compound & symmetry & functional & result \\
\hline
AlCl3 & C2/m & rev-vdW-DF2 & net magnetization 0.0 μB/atom \\
Li$_{4}$Si & I4/mmm, #139 & PBE & atomic volume 15 A^3/atom \\